DFT results

According to SG4, a neutral Ge-on-Au antisite in AuGe2Zr (space group P4/mmm, tetragonal) (32-atom simulation cell) has a density of states within about 0.4 eV of the Fermi level of 0.463 states/eV per atom.
According to r2SCAN, a Lu-on-Y substitution in Ge3LaY (space group C2/c, monoclinic) (1 of 6 replaced) has a density of states within about 0.4 eV of the Fermi level of 0.489 states/eV per atom.
According to PBEsol, Ca substituting for Hf in Hf2Ge (space group I4/mcm) (1 in 16) has a density of states within about 0.4 eV of the Fermi level of 0.596 states/eV per atom.
At the HSE06 level, a neutral interstitial C atom in Ge4Rh6Zr (space group P-6m2, hexagonal) (33-atom simulation cell) shows a density of states within about 0.4 eV of the Fermi level of 0.317 states/eV per atom.
At the vdW-DF2 level, Cu5RuTi6 (space group P4mm, tetragonal) shows a density of states within about 0.4 eV of the Fermi level of 0.723 states/eV per atom.
At the HSE06 level, an As-on-Ge substitution (site 2 of 2) in GePd2 (space group P31m, trigonal) (1 of 9 replaced) shows a density of states within about 0.4 eV of the Fermi level of 0.163 states/eV per atom.
At the HSEsol level, a Cl-on-C substitution in alpha-C2Y (1 of 16 replaced) shows a density of states within about 0.4 eV of the Fermi level of 0.201 states/eV per atom.
At the HSE06 level, a Zr-on-Ti substitution (next to 1 C and 5 N) in CHfN3Ti3 (space group Amm2, orthorhombic) (16.7% Zr substitution) shows a density of states within about 0.4 eV of the Fermi level of 0.271 states/eV per atom.
According to rev-vdW-DF2, GaIr4La2Si3 (space group C222, orthorhombic) has a density of states within about 0.4 eV of the Fermi level of 0.540 states/eV per atom.
According to r²SCAN+rVV10, a neutral interstitial C atom in FeNi14Si (space group P4/mmm, tetragonal) (32-atom simulation cell) has a density of states within about 0.4 eV of the Fermi level of 0.909 states/eV per atom, a spin polarisation near the Fermi level of -57.26 %, a net spin moment of the cell of 20.21 μB and a largest spin moment on one atom of 3.128 μB.
According to PBEsol, a neutral N vacancy defect in C4Hf5N2Ta (space group P-3m1, trigonal) (36-atom simulation cell) has a density of states within about 0.4 eV of the Fermi level of 0.189 states/eV per atom.
According to PBEsol, a substitutional Pd impurity in W (1 of 32 replaced) has a density of states within about 0.4 eV of the Fermi level of 0.531 states/eV per atom.